Calculated properties

[HSE06] hcp Ag (P63/mmc), Ni substituting for Ag, 1 in 36: mean density of states in a window of roughly ±0.4 eV centred on E_F = 0.268 states/eV per atom
[vdW-DF3-opt1] Ca₂Ni₃CuGa₄ (P4̄m2, #115), neutral Cu_Ga (site 3 of 3), supercell size: 30 atoms: mean density of states in a window of roughly ±0.4 eV centred on E_F = 0.528 states/eV per atom
[r2SCAN] Y2FePt3Si4 (C222), Lu substituting for Y, 1 in 6: mean density of states in a window of roughly ±0.4 eV centred on E_F = 0.374 states/eV per atom
[HISS] Au₃AgSn₃ (R3̄, #148): mean density of states in a window of roughly ±0.4 eV centred on E_F = 0.294 states/eV per atom
[r²SCAN-L] In6Sn (R-3), Pb substituting for Sn, 1 in 5 (remark: doubtful): mean density of states in a window of roughly ±0.4 eV centred on E_F = 0.524 states/eV per atom
[WC] Hf₄Zr₂TiN₇ (R3m, #160): mean density of states in a window of roughly ±0.4 eV centred on E_F = 0.331 states/eV per atom
[HSE06] Ba₂Au₂SnAs (P6̄m2, #187) (remark: doubtful): mean density of states in a window of roughly ±0.4 eV centred on E_F = 0.373 states/eV per atom
[r²SCAN+D3(BJ)] PtTe (R3̄m, #166), Sn_Pt, doped with 12.5% tin: mean density of states in a window of roughly ±0.4 eV centred on E_F = 0.482 states/eV per atom
[r²SCAN+SOC] Ta2MoPd (P4/mmm), W substituting for Ta, 1 in 16: mean density of states in a window of roughly ±0.4 eV centred on E_F = 0.756 states/eV per atom
[r2SCAN] Pd₃Au₄ (Immm, #71), neutral Pd_Au (next to 4 Au and 8 Pd), supercell size: 35 atoms: mean density of states in a window of roughly ±0.4 eV centred on E_F = 0.731 states/eV per atom
[MN12-SX] AlB2-type tantalum diboride (P6/mmm, #191): mean density of states in a window of roughly ±0.4 eV centred on E_F = 0.279 states/eV per atom
[r²SCAN-L] WPd₆Ga (P4/mmm, #123): mean density of states in a window of roughly ±0.4 eV centred on E_F = 0.670 states/eV per atom
[r²SCAN+SOC] LaZnC (C2/m, #12), Au_Zn, 1 out of 8: mean density of states in a window of roughly ±0.4 eV centred on E_F = 0.660 states/eV per atom
[vdW-DF-cx] PtZn₂Al (P6₃/mmc, #194), neutral V_Al, supercell size: 32 atoms: mean density of states in a window of roughly ±0.4 eV centred on E_F = 0.264 states/eV per atom
[r2SCAN] W2TiHf2N5 (Imm2): mean density of states in a window of roughly ±0.4 eV centred on E_F = 0.332 states/eV per atom
[r2SCAN] ScZrN₂ (P4/mmm, #123), Sb_Sc, 1 out of 8: mean density of states in a window of roughly ±0.4 eV centred on E_F = 0.220 states/eV per atom
[PBEsol] SnGe₃ (C2/m, #12), neutral V_Ge (site 3 of 6), supercell size: 32 atoms (remark: doubtful: it relaxed to a cell whose proportions differ from the given one's by over 8%): mean density of states in a window of roughly ±0.4 eV centred on E_F = 0.233 states/eV per atom
[PBEsol] Hf4SnC2Se (P-6m2), Br substituting for Se, 1 in 4: mean density of states in a window of roughly ±0.4 eV centred on E_F = 0.298 states/eV per atom
[HSE06] NbSi₄C₅ (I4̄m2, #119), neutral Si_Nb, supercell size: 50 atoms (remark: doubtful: the cells may differ in a second way, such as a distortion that only some of them made, so their differences needn't come from the stated change): mean density of states in a window of roughly ±0.4 eV centred on E_F = 0.094 states/eV per atom
[PBEsol] C49 titanium disilicide, Mo_Si (12-fold site), doped with 25% molybdenum: mean density of states in a window of roughly ±0.4 eV centred on E_F = 0.507 states/eV per atom
[revTPSS] HfIr3 (Pm-3m) (remark: doubtful): mean density of states in a window of roughly ±0.4 eV centred on E_F = 0.706 states/eV per atom
[vdW-DF3-opt2] Cd₂InVAs₄ (I4̄, #82), W_V, 1 out of 4: mean density of states in a window of roughly ±0.4 eV centred on E_F = 0.283 states/eV per atom
[PBEsol] Nb₂MoGa₂ (P4/mbm, #127), neutral Hᵢ, supercell size: 30 atoms: mean density of states in a window of roughly ±0.4 eV centred on E_F = 0.458 states/eV per atom
[PBEsol] CaSc₂In₃ (P4/mmm, #123), Ba_Ca, 1 out of 4: mean density of states in a window of roughly ±0.4 eV centred on E_F = 0.709 states/eV per atom
[PBEsol] IrB3 (P63/mmc): mean density of states in a window of roughly ±0.4 eV centred on E_F = 0.410 states/eV per atom
[HSEsol] SrMgGa (Pnma, #62): mean density of states in a window of roughly ±0.4 eV centred on E_F = 0.537 states/eV per atom
[PBEsol] Ti₄SbN₂S (P6̄m2, #187), neutral Cᵢ, supercell size: 32 atoms: mean density of states in a window of roughly ±0.4 eV centred on E_F = 0.469 states/eV per atom
[r2SCAN] Ag2Al (P-62m), neutral Al vacancy (site 2 of 2), 27-atom cell (remark: doubtful): mean density of states in a window of roughly ±0.4 eV centred on E_F = 0.207 states/eV per atom
[r²SCAN+rVV10] Y₂CoNi₃As₄ (C222, #21), Sb_As (site 3 of 3), 1 out of 12: mean density of states in a window of roughly ±0.4 eV centred on E_F = 0.333 states/eV per atom, spin polarisation in the vicinity of the Fermi level = 2.75 %, total spin magnetic moment of the cell = 4.536 Bohr magnetons, largest local spin magnetic moment μ_spin = 1.406 Bohr magnetons
[r²SCAN+SOC] LaGa₆Al (P4/mmm, #123), Hg_Ga (next to 2 Al and 3 Ga), 1 out of 24: mean density of states in a window of roughly ±0.4 eV centred on E_F = 0.325 states/eV per atom
[HSE06] BaNi₂SnSb (P4/nmm, #129): mean density of states in a window of roughly ±0.4 eV centred on E_F = 0.457 states/eV per atom
[PBEsol] TaW₂Mo₃C₃ (Cm, #8), neutral V_C (next to 2 Mo, 2 Ta and 2 W), supercell size: 27 atoms: mean density of states in a window of roughly ±0.4 eV centred on E_F = 0.470 states/eV per atom